{"compound": "NiMn₂Se₅", "space_group": "Cmcm", "method": "r2SCAN+rVV10", "average net Bader charge per Ni atom [e]": 0.38, "average net Bader charge per Mn atom [e]": 1.11, "average net Bader charge per Se atom [e]": -0.52}
{"compound": "ZnTeF₆", "space_group": "R3̄", "method": "DFT (r2SCAN)", "average net Bader charge per Zn atom [e]": 1.56, "average net Bader charge per Te atom [e]": 2.80, "average net Bader charge per F atom [e]": -0.73}
{"compound": "Ca₂Ir₂GaGe₃", "space_group": "Cm", "method": "DFT (r2SCAN)", "average net Bader charge per Ca atom [e]": 1.39, "average net Bader charge per Ir atom [e]": -1.38, "average net Bader charge per Ga atom [e]": 0.17, "average net Bader charge per Ge atom [e]": -0.06}
{"compound": "Ag2AuPS4", "space_group": "Fmm2", "method": "DFT (r2SCAN)", "average net Bader charge per Ag atom [e]": 0.48, "average net Bader charge per Au atom [e]": 0.19, "average net Bader charge per P atom [e]": 1.51, "average net Bader charge per S atom [e]": -0.67}
{"compound": "La₂Ge₂Si", "space_group": "C2/m", "method": "DFT (r2SCAN)", "average net Bader charge per La atom [e]": 1.39, "average net Bader charge per Ge atom [e]": -1.09, "average net Bader charge per Si atom [e]": -0.61}
{"compound": "Rb₂AgInBr₆", "space_group": "P2₁/c", "method": "r2SCAN+rVV10", "average net Bader charge per Rb atom [e]": 0.86, "average net Bader charge per Ag atom [e]": 0.56, "average net Bader charge per In atom [e]": 1.50, "average net Bader charge per Br atom [e]": -0.63}
{"compound": "Mg₅HfPd₆", "space_group": "Immm", "method": "DFT (r2SCAN)", "average net Bader charge per Mg atom [e]": 1.58, "average net Bader charge per Hf atom [e]": 1.69, "average net Bader charge per Pd atom [e]": -1.60}
{"compound": "CaCoAgGe", "space_group": "P4/nmm", "method": "DFT (r2SCAN)", "average net Bader charge per Ca atom [e]": 1.39, "average net Bader charge per Co atom [e]": -0.26, "average net Bader charge per Ag atom [e]": -0.44, "average net Bader charge per Ge atom [e]": -0.69}
{"compound": "MnFe₆Al₃", "space_group": "P2₁/m", "method": "DFT (r2SCAN)", "average net Bader charge per Mn atom [e]": -0.05, "average net Bader charge per Fe atom [e]": -0.53, "average net Bader charge per Al atom [e]": 1.08}
{"compound": "ZnCoGeO₄", "space_group": "P4₁22", "method": "r2SCAN+U", "average net Bader charge per Zn atom [e]": 1.35, "average net Bader charge per Co atom [e]": 1.38, "average net Bader charge per Ge atom [e]": 2.51, "average net Bader charge per O atom [e]": -1.31}
{"compound": "Gd2Re2C3", "space_group": "C2/m", "method": "DFT (r2SCAN)", "average net Bader charge per Gd atom [e]": 1.59, "average net Bader charge per Re atom [e]": 0.63, "average net Bader charge per C atom [e]": -1.48}
{"compound": "LaThTaN₄", "space_group": "I4mm", "method": "DFT (r2SCAN)", "average net Bader charge per La atom [e]": 1.86, "average net Bader charge per Th atom [e]": 2.48, "average net Bader charge per Ta atom [e]": 2.60, "average net Bader charge per N atom [e]": -1.74}
{"compound": "Ge₅Se₆", "space_group": "C2/m", "method": "DFT (r2SCAN)", "average net Bader charge per Ge atom [e]": 0.76, "average net Bader charge per Se atom [e]": -0.63}
{"compound": "PtCu2Au", "space_group": "P4/mmm", "method": "DFT (r2SCAN)", "average net Bader charge per Pt atom [e]": -0.46, "average net Bader charge per Cu atom [e]": 0.39, "average net Bader charge per Au atom [e]": -0.31}
{"compound": "Ba8Zr3Sb4O24", "space_group": "I4/mmm", "method": "DFT (r2SCAN)", "average net Bader charge per Ba atom [e]": 1.59, "average net Bader charge per Zr atom [e]": 2.65, "average net Bader charge per Sb atom [e]": 3.01, "average net Bader charge per O atom [e]": -1.36}
{"compound": "NaLi2Tl3Br6", "space_group": "C2/m", "method": "r2SCAN+rVV10", "average net Bader charge per Na atom [e]": 0.87, "average net Bader charge per Li atom [e]": 0.92, "average net Bader charge per Tl atom [e]": 0.65, "average net Bader charge per Br atom [e]": -0.78}
{"compound": "MnFe₁₄Ir", "space_group": "Cmmm", "method": "DFT (r2SCAN)", "average net Bader charge per Mn atom [e]": 0.38, "average net Bader charge per Fe atom [e]": 0.07, "average net Bader charge per Ir atom [e]": -1.33}
{"compound": "Pd₆GaAl₂", "space_group": "P4₂/mnm", "method": "DFT (r2SCAN)", "average net Bader charge per Pd atom [e]": -0.73, "average net Bader charge per Ga atom [e]": 0.70, "average net Bader charge per Al atom [e]": 1.83}
{"compound": "Au₃Sn₂Ge", "space_group": "Cmc2₁", "method": "DFT (r2SCAN)", "average net Bader charge per Au atom [e]": -0.65, "average net Bader charge per Sn atom [e]": 0.73, "average net Bader charge per Ge atom [e]": 0.51}
{"compound": "C₄H₆N₂O", "space_group": "C2/c", "method": "r2SCAN+rVV10", "average net Bader charge per C atom [e]": 0.60, "average net Bader charge per H atom [e]": 0.25, "average net Bader charge per O atom [e]": -1.19, "average net Bader charge per N atom [e]": -1.34}
{"compound": "ScZr₂Ru₅Si₂", "space_group": "P4/mbm", "method": "DFT (r2SCAN)", "average net Bader charge per Sc atom [e]": 1.52, "average net Bader charge per Zr atom [e]": 1.72, "average net Bader charge per Ru atom [e]": -1.27, "average net Bader charge per Si atom [e]": 0.71}
{"compound": "Ba₂La₂MgTi₃O₁₂", "space_group": "P3̄", "method": "DFT (r2SCAN)", "average net Bader charge per Ba atom [e]": 1.57, "average net Bader charge per La atom [e]": 2.15, "average net Bader charge per Mg atom [e]": 1.75, "average net Bader charge per Ti atom [e]": 2.32, "average net Bader charge per O atom [e]": -1.35}
{"compound": "RaSrCl₄", "space_group": "P4/mmm", "method": "r2SCAN+rVV10", "average net Bader charge per Ra atom [e]": 1.65, "average net Bader charge per Sr atom [e]": 1.67, "average net Bader charge per Cl atom [e]": -0.83}
{"compound": "NaThO(AsO₄)", "space_group": "C2/c", "method": "DFT (r2SCAN)", "average net Bader charge per Na atom [e]": 0.90, "average net Bader charge per Th atom [e]": 2.83, "average net Bader charge per As atom [e]": 2.85, "average net Bader charge per O atom [e]": -1.32}
{"compound": "BaY2PdSe4", "space_group": "Cmcm", "method": "r2SCAN+rVV10", "average net Bader charge per Ba atom [e]": 1.42, "average net Bader charge per Y atom [e]": 1.93, "average net Bader charge per Pd atom [e]": -0.28, "average net Bader charge per Se atom [e]": -1.25}
{"compound": "LaNi₂Zn₁₀", "space_group": "Fmmm", "method": "DFT (r2SCAN)", "average net Bader charge per La atom [e]": 1.40, "average net Bader charge per Ni atom [e]": -0.37, "average net Bader charge per Zn atom [e]": -0.06}
{"compound": "Cu₃Ga₂(SeO₃)₆", "space_group": "P2₁/c", "method": "r2SCAN+U", "average net Bader charge per Cu atom [e]": 1.28, "average net Bader charge per Ga atom [e]": 2.06, "average net Bader charge per Se atom [e]": 2.11, "average net Bader charge per O atom [e]": -1.14}
{"compound": "V3Cr2Ga2", "space_group": "C2/m", "method": "DFT (r2SCAN)", "average net Bader charge per V atom [e]": 0.52, "average net Bader charge per Cr atom [e]": -0.02, "average net Bader charge per Ga atom [e]": -0.76}
{"compound": "Hf₃V₂Ge₃", "space_group": "P6₃/mcm", "method": "DFT (r2SCAN)", "average net Bader charge per Hf atom [e]": 1.19, "average net Bader charge per V atom [e]": 0.74, "average net Bader charge per Ge atom [e]": -1.68}
{"compound": "Li2YbVF8", "space_group": "I-4", "method": "r2SCAN+U", "average net Bader charge per Li atom [e]": 0.92, "average net Bader charge per Yb atom [e]": 2.33, "average net Bader charge per V atom [e]": 2.17, "average net Bader charge per F atom [e]": -0.79}
{"compound": "PtZn₈Ga₂", "space_group": "C2/m", "method": "DFT (r2SCAN)", "average net Bader charge per Pt atom [e]": -1.19, "average net Bader charge per Zn atom [e]": 0.18, "average net Bader charge per Ga atom [e]": -0.13}
{"compound": "BaSrAu2Sb2", "space_group": "P-3m1", "method": "r2SCAN+rVV10", "average net Bader charge per Ba atom [e]": 1.35, "average net Bader charge per Sr atom [e]": 1.46, "average net Bader charge per Au atom [e]": -0.85, "average net Bader charge per Sb atom [e]": -0.55}